Task: estimate the DFT-r2SCAN result for hexagonal TiB2 [P6/mmm, no. 191] (structure type AlB2, tensile axis ∥ [0001], other σij = 0).
Answer: lateral strain ε_lat parallel to [2-1-10] at 15% axial extension -1.3 %, lateral strain ε_lat parallel to [2-1-10] at 17.5% axial extension -1.5 %, lateral strain ε_lat parallel to [2-1-10] at 20% axial extension -1.6 %, lateral strain ε_lat parallel to [2-1-10] at 22.5% axial extension -1.8 % and lateral strain ε_lat parallel to [2-1-10] at 25% axial extension -1.8 %

Q: What does r2SCAN molecular dynamics give for one impact of a neutral 25 eV Ar atom on single-silanol α-cristobalite SiO2(101) (4.9 nm⁻²) dosed with 2.5 nm⁻² HF (incidence normal to the surface, impact site 0.1 Å from the uppermost Si atom, passing 0.65 Å from F sitting 0.4 Å above the top and 0.10 Å from Si sitting 1.1 Å below the top, target at 0 K) (remark: the total energy wasn't well conserved; one trajectory, not a mean)?
A: The final kinetic energy Ek of the atoms left behind after a 573 fs simulation is 3.21 eV, the ΔE_pot at end of run (573 fs) is 4.41 eV and the total energy absorbed by the damping that represents the bulk at the final time of 573 fs is 16.62 eV.

Task: estimate the r2SCAN ΔSCF on r2SCAN+rVV10 geometries result for a C atom (in C5HF6O2; bonded to 3 F and C; one of 2 alike) of reacted hexafluoroacetylacetone (enol) (split into C5HF6O2 (on Y) and H (on O)) on clean bixbyite Y2O3(111) surface (at a coverage of 0.52/nm²) (remark: not checked against measurements; other products may be lower).
Answer: initial-state part of the C 1s shift (relative to C bonded to 3 F and C in gaseous Hhfac, a mean over 2 such atoms) 0.28 eV

Task: estimate the r2SCAN on HSE06 geometries result for the Cr(Ge) defect in Ge (at the measured lattice, charge -1, spin 3/2, about C3v symmetry, nucleus: Ge with 4 Ge at 2.45 to 2.46 Å, 6.17 Å from the atom with the most spin, mean of 6 alike) (remark: may be spin-contaminated; sensitive to the k-mesh).
Answer: integrated spin magnetization in the atom's Voronoi volume -0.015 electrons